Calculated properties

Crystal & Symmetry & System & Functional & Remark & Result \\
\hline
quartz (silica) & No. 154 & Au at an interstitial site, charge 0, spin 1/2, about C1 symmetry, nucleus: O with 2 Si at 1.63 to 1.64 Å and 1 Au at 2.33 Å, 2.33 Å from the atom with the most spin & DD-PBE0 on HSE06 geometries & this charge is never the stable one & ¹⁷O Fermi contact term -35.7 MHz; uniaxial hyperfine constant b of the oxygen-17 nucleus (A∥ = a + 2b) -5.21 MHz; ¹⁷O NQCC -5.43 MHz; Voronoi spin population of the atom 0.035 electrons \\
hafnium silicate & No. 141 & N–H defect pair (N_O–H_i), charge +1, spin 1/2, about C1 symmetry, nucleus: O with 1 Si at 1.64 Å and 2 Hf at 2.14 to 2.29 Å, 2.64 Å from the atom with the most spin & HSE06 & this charge is never the stable one & ¹⁷O Fermi contact term -12.9 MHz; uniaxial hyperfine constant b of the oxygen-17 nucleus (A∥ = a + 2b) -4.28 MHz; ¹⁷O NQCC 3.39 MHz; asymmetry parameter of the electric-field-gradient (EFG) tensor 0.80; Voronoi spin population of the atom 0.025 electrons; l = 0 projected spin population in the atom's PAW sphere 0.002 electrons \\
rutile (titanium dioxide) & - & Fe replacing Ti, charge -2, spin 2, about D2h symmetry, nucleus: O with 2 Ti at 1.88 Å and 1 Fe at 2.04 Å, 2.04 Å from the atom with the most spin, mean of 2 alike & HSE06 & - & ¹⁷O Fermi contact term -10.4 MHz; uniaxial hyperfine constant b of the oxygen-17 nucleus (A∥ = a + 2b) -0.95 MHz; ¹⁷O NQCC -1.59 MHz; asymmetry parameter of the electric-field-gradient (EFG) tensor 0.83; Voronoi spin population of the atom 0.036 electrons; l = 0 projected spin population in the atom's PAW sphere 0.004 electrons \\
magnesium oxide & No. 225 & N replacing O, charge 0, spin 1/2, about D3d symmetry, nucleus: O with 6 Mg at 2.08 to 2.11 Å, 3.01 Å from the atom with the most spin, mean of 6 alike & HSE06 & - & ¹⁷O Fermi contact term 1.65 MHz; uniaxial hyperfine constant b of the oxygen-17 nucleus (A∥ = a + 2b) -0.12 MHz; ¹⁷O NQCC 0.37 MHz; asymmetry parameter of the electric-field-gradient (EFG) tensor 0.54; Voronoi spin population of the atom -0.002 electrons; Np↑ − Np↓ in the atom's PAW sphere -0.001 electrons \\
m-hafnium oxide & - & B replacing Hf, charge 0, spin 1/2, about C1 symmetry, nucleus: O with 3 Hf at 2.05 to 2.10 Å, 2.83 Å from the atom with the most spin & PBEsol on HSE06 geometries & - & ¹⁷O Fermi contact term -4.28 MHz; uniaxial hyperfine constant b of the oxygen-17 nucleus (A∥ = a + 2b) -4.15 MHz; ¹⁷O NQCC 0.93 MHz; Voronoi spin population of the atom 0.024 electrons \\
β-Ga2O3 & C2/m & F on O's site next to N on O's site, charge +1, spin 1/2, on the O site with 3 Ga at a mean 1.91 Å and the O site with 3 Ga at a mean 1.87 Å, about C1 symmetry, nucleus: O with 3 Ga at 1.80 to 1.97 Å, 2.88 Å from the atom with the most spin & DD-PBE0 on HSE06 geometries & - & ¹⁷O Fermi contact term -7.53 MHz; uniaxial hyperfine constant b of the oxygen-17 nucleus (A∥ = a + 2b) -4.87 MHz; ¹⁷O NQCC 6.18 MHz; Voronoi spin population of the atom 0.027 electrons \\
corundum (alumina) & - & P replacing O, charge 0, spin 1/2, about C2 symmetry, nucleus: O with 4 Al at 1.86 to 2.03 Å, 2.73 Å from the atom with the most spin, mean of 2 alike & HSE06 & - & ¹⁷O Fermi contact term -9.11 MHz; uniaxial hyperfine constant b of the oxygen-17 nucleus (A∥ = a + 2b) -3.86 MHz; ¹⁷O NQCC 3.28 MHz; asymmetry parameter of the electric-field-gradient (EFG) tensor 0.22; Voronoi spin population of the atom 0.025 electrons; l = 0 projected spin population in the atom's PAW sphere 0.001 electrons \\
ordered Hf0.5Zr0.5O2 & No. 7 & Al–vacancy defect pair (Al_Hf–V_O), polar orthorhombic phase, Hf and Zr in alternate (001) planes, charge 0, spin 1/2, on the O site with 2 Hf and 2 Zr at a mean 2.19 Å, about C1 symmetry, nucleus: O with 2 Hf at 2.14 to 2.21 Å and 2 Zr at 2.14 to 2.26 Å, 2.21 Å from the atom with the most spin & r2SCAN on HSE06 geometries & in a test radical the isotropic part was over 25% off the all-electron value & ¹⁷O Fermi contact term -14.8 MHz; uniaxial hyperfine constant b of the oxygen-17 nucleus (A∥ = a + 2b) -3.84 MHz \\